[BEEF-vdW on rescaled rev-vdW-DF2 geometries] In replacing one Rh atom at a depth of 0.8 Å in Si-terminated RhSi(011) (MnP structure), shortest axis b, longest axis c, indium relaxes out of the lattice site (remark: the same calculation in rev-vdW-DF2 missed its lab check on pure metals): substitution energy of In for Rh (In referenced to gas-phase InH3 minus 3/2 H2, Rh to solid Rh) = -0.44 eV
[r²SCAN+rVV10 on rescaled rev-vdW-DF2 geometries] N in place of one Si atom 0.3 Å below the Si-terminated C49-TiSi2(021) surface, axes a < c < b, N relaxes off the site (remark: the same calculation in rev-vdW-DF2 missed its lab check on pure metals; the real surface would probably be partly covered by its own adatoms): substitution energy of N for Si (N referenced to gas-phase NH3 minus 3/2 H2, Si to solid Si) = 0.48 eV, segregation energy relative to the equivalent site 5.1 Å below the surface (negative if this site is favored) = -2.51 eV
[BEEF-vdW on rescaled rev-vdW-DF2 geometries] one Ni atom filling a single Si vacancy 0.4 Å beneath the Sc-terminated (010) facet of ScSi, axes c < a < b (remark: the same calculation in rev-vdW-DF2 missed its lab check on pure metals): substitutional formation energy referenced to ferromagnetic solid Ni and to solid Si = 0.65 eV
[rev-vdW-DF2] single magnesium atom substituted into the rhodium lattice 5.2 Å beneath the (110) face (remark: this method missed its lab check on pure metals): substitutional energy of Mg at the Rh site (μ_Mg and μ_Rh from the pure solids) = -0.79 eV
[RPBE on rescaled rev-vdW-DF2 geometries] substitutional Ag at a lattice site 0.7 Å below the stepped Mo(321) surface (remark: the same calculation in rev-vdW-DF2 missed its lab check on pure metals): substitutional energy of Ag at the Mo site (μ_Ag and μ_Mo from the pure solids) = 0.42 eV, segregation energy relative to the equivalent site 4.0 Å below the surface (negative if this site is favored) = -1.50 eV
[r²SCAN+rVV10 on rescaled rev-vdW-DF2 geometries] CoSi2(110) slab with one O atom substituted at the Co site 3.8 Å below its Co/Si-terminated surface, O does not stay on-site when relaxed (remark: the same calculation in rev-vdW-DF2 missed its lab check on pure metals): reaction energy for replacing one Co with O, consuming H2O(g) and forming H2(g) and ferromagnetic Co(s) = 1.80 eV
[RPBE on rescaled rev-vdW-DF2 geometries] substitutional Al on the Si site 0.6 Å below the Ni-terminated δ-Ni2Si(100) surface, lattice parameters b < a < c (remark: the same calculation in rev-vdW-DF2 missed its lab check on pure metals; the clean slab may be magnetic): substitutional energy of Al at the Si site (μ_Al and μ_Si from the pure solids) = 0.34 eV
[RPBE on rescaled rev-vdW-DF2 geometries] single Ag_Si defect 0.4 Å beneath the Si-terminated NbSi2(10-12) surface (remark: the same calculation in rev-vdW-DF2 missed its lab check on pure metals): substitutional energy of Ag at the Si site (μ_Ag and μ_Si from the pure solids) = 0.98 eV, segregation energy relative to the equivalent site 4.1 Å below the surface (negative if this site is favored) = -1.50 eV
[r²SCAN+rVV10 on rescaled rev-vdW-DF2 geometries] Al substituting for one Ni atom 2.0 Å beneath the (111) surface of ferromagnetic Ni (remark: the same calculation in rev-vdW-DF2 missed its lab check on pure metals): reaction energy for substituting Al for Ni, consuming solid Al and forming ferromagnetic solid Ni = -1.54 eV, segregation energy relative to the equivalent site 4.0 Å below the surface (negative if this site is favored) = -0.10 eV
[BEEF-vdW on rescaled rev-vdW-DF2 geometries] Ni/Si-terminated NiSi(111) with one Si atom in the outermost plane replaced by Sn, lattice parameters b < a < c (remark: the same calculation in rev-vdW-DF2 missed its lab check on pure metals): substitutional defect formation energy with chemical potentials from solid α-Sn and solid Si = -0.43 eV, segregation energy relative to the equivalent site 4.9 Å below the surface (negative if this site is favored) = -1.67 eV
[r²SCAN+rVV10 on rescaled rev-vdW-DF2 geometries] single I_Al defect 2.9 Å beneath the Al-terminated NiAl(100) surface (remark: the same calculation in rev-vdW-DF2 missed its lab check on pure metals; the clean slab may be magnetic): substitution energy of I for Al (I referenced to gas-phase HI minus ½ H2, Al to solid Al) = 5.01 eV
[r²SCAN+rVV10 on rescaled rev-vdW-DF2 geometries] Al_Ti in TiSi(210) (Si/Ti-terminated, site depth 0.8 Å), axes b < c < a (remark: the same calculation in rev-vdW-DF2 missed its lab check on pure metals): substitutional energy of Al at the Ti site (μ_Al and μ_Ti from the pure solids) = 1.90 eV, segregation energy relative to the equivalent site 5.1 Å below the surface (negative if this site is favored) = -0.99 eV
[BEEF-vdW on rescaled rev-vdW-DF2 geometries] F in place of one Al atom 4.0 Å below the Al-terminated Al3Ti(110) surface (remark: the same calculation in rev-vdW-DF2 missed its lab check on pure metals): substitution energy of F for Al (F referenced to gas-phase HF minus ½ H2, Al to solid Al) = 1.74 eV
[rev-vdW-DF2] Ge_Ru in RuAl(110) (Al/Ru-terminated, site depth 4.2 Å) (remark: this method missed its lab check on pure metals): substitutional energy of Ge at the Ru site (μ_Ge and μ_Ru from the pure solids) = 1.01 eV
[BEEF-vdW on rescaled rev-vdW-DF2 geometries] Mg in place of one Al atom 2.3 Å below the Al-terminated θ-CuAl2(001) surface (remark: the same calculation in rev-vdW-DF2 missed its lab check on pure metals): substitutional energy of Mg at the Al site (μ_Mg and μ_Al from the pure solids) = 0.19 eV, segregation energy relative to the equivalent site 4.7 Å below the surface (negative if this site is favored) = 0.15 eV
[rev-vdW-DF2] single silicon atom substituted into the platinum lattice 4.6 Å beneath the (111) face (remark: this method missed its lab check on pure metals): substitutional energy of Si at the Pt site (μ_Si and μ_Pt from the pure solids) = -1.33 eV
[r2SCAN] W on Ru's site in amorphous Ru50Ta50, mean over sites (remark: not checked against measurements; a learned potential made the glass; only 2 sites gave a value): substitutional formation energy referenced to bulk W and bulk Ru = 0.85 eV
[r²SCAN+rVV10 on rescaled rev-vdW-DF2 geometries] single nickel atom substituted into the tungsten lattice 1.5 Å beneath the (100) face (remark: the same calculation in rev-vdW-DF2 missed its lab check on pure metals): substitutional formation energy referenced to ferromagnetic solid Ni and to solid W = 1.03 eV, segregation energy relative to the equivalent site 4.6 Å below the surface (negative if this site is favored) = -0.32 eV
[r²SCAN+rVV10 on rescaled rev-vdW-DF2 geometries] substitutional Ta at a lattice site 4.6 Å below the stepped Ir(211) surface (remark: the same calculation in rev-vdW-DF2 missed its lab check on pure metals): substitutional energy of Ta at the Ir site (μ_Ta and μ_Ir from the pure solids) = -2.13 eV
[PBEsol on r²SCAN geometries] Ag substituting for Ti in amorphous TiN, averaged over sites (remark: not checked against measurements; a learned potential made the glass): substitutional formation energy referenced to bulk Ag and bulk Ti = 4.36 eV
[r²SCAN+rVV10 on rescaled rev-vdW-DF2 geometries] single bromine atom substituted into the copper lattice 4.1 Å beneath the (111) face (remark: the same calculation in rev-vdW-DF2 missed its lab check on pure metals): substitution energy of Br for Cu (Br referenced to gas-phase HBr minus ½ H2, Cu to solid Cu) = 2.60 eV
[BEEF-vdW on rescaled rev-vdW-DF2 geometries] one Ni atom filling a single Mo vacancy 2.4 Å beneath the Si-terminated (110) facet of Mo3Si (remark: the same calculation in rev-vdW-DF2 missed its lab check on pure metals): substitutional formation energy referenced to ferromagnetic solid Ni and to solid Mo = 0.68 eV, segregation energy relative to the equivalent site 4.1 Å below the surface (negative if this site is favored) = -0.44 eV
[BEEF-vdW on rescaled rev-vdW-DF2 geometries] P substituting for one Co atom 4.0 Å beneath the (0001) surface of ferromagnetic Co (remark: the same calculation in rev-vdW-DF2 missed its lab check on pure metals): substitution energy of P for Co (P referenced to gas-phase PH3 minus 3/2 H2, Co to ferromagnetic bulk Co) = -0.62 eV
[PBEsol on r²SCAN geometries] Na on W's site in amorphous W2N, mean over sites (remark: not checked against measurements; a learned potential made the glass): substitutional formation energy referenced to bulk Na and bulk W = 2.62 eV
[rev-vdW-DF2] single Sb_Si defect 1.9 Å beneath the Si-terminated PtSi(011) surface, lattice parameters b < a < c (remark: this method missed its lab check on pure metals; run without spin, though it may be magnetic; metastable, as the impurity lies lower away from the site): substitution energy of Sb for Si (Sb referenced to gas-phase SbH3 minus 3/2 H2, Si to solid Si) = -0.14 eV, segregation energy relative to the equivalent site 5.1 Å below the surface (negative if this site is favored) = -0.22 eV
[BEEF-vdW on rescaled rev-vdW-DF2 geometries] Si in place of one Mo atom 4.6 Å below the Si-terminated hexagonal MoSi2(10-11) surface (remark: the same calculation in rev-vdW-DF2 missed its lab check on pure metals): substitutional energy of Si at the Mo site (μ_Si and μ_Mo from the pure solids) = 4.25 eV
[RPBE on rescaled rev-vdW-DF2 geometries] Ti in place of one Ta atom 4.0 Å below the Al-terminated Al3Ta(110) surface (remark: the same calculation in rev-vdW-DF2 missed its lab check on pure metals): substitutional energy of Ti at the Ta site (μ_Ti and μ_Ta from the pure solids) = -0.30 eV
[rev-vdW-DF2] Zn_Rh in RhAl(110) (Al/Rh-terminated, site depth 0.2 Å) (remark: this method missed its lab check on pure metals): substitutional energy of Zn at the Rh site (μ_Zn and μ_Rh from the pure solids) = 1.02 eV, segregation energy relative to the equivalent site 4.3 Å below the surface (negative if this site is favored) = -1.55 eV
[RPBE on rescaled rev-vdW-DF2 geometries] Sb in place of one Ir atom 0.6 Å below the Si-terminated IrSi(011) surface, axes b < a < c, Sb relaxes off the site (remark: the same calculation in rev-vdW-DF2 missed its lab check on pure metals; metastable, as the impurity lies lower away from the site): substitution energy of Sb for Ir (Sb referenced to gas-phase SbH3 minus 3/2 H2, Ir to solid Ir) = -0.48 eV
[rev-vdW-DF2] one O atom filling a single Ta vacancy 0.8 Å beneath the Si-terminated (10-12) facet of TaSi2, O does not stay on-site when relaxed (remark: this method missed its lab check on pure metals; a host atom moved far off its site; metastable, as a structure with a displaced host atom lies lower): substitution energy of O for Ta (O referenced to gas-phase H2O minus H2, Ta to solid Ta) = 1.56 eV, segregation energy relative to the equivalent site 4.2 Å below the surface (negative if this site is favored) = -2.27 eV
[r2SCAN] W substituting for Ru in amorphous Ru37Ta37N26, averaged over sites (remark: not checked against measurements; a learned potential made the glass; only 2 sites gave a value): substitutional formation energy referenced to bulk W and bulk Ru = 0.74 eV
[rev-vdW-DF2] single silver atom substituted into the ruthenium lattice 0.7 Å beneath the (10-10) face (remark: this method missed its lab check on pure metals): substitutional energy of Ag at the Ru site (μ_Ag and μ_Ru from the pure solids) = 0.78 eV, segregation energy relative to the equivalent site 4.6 Å below the surface (negative if this site is favored) = -0.94 eV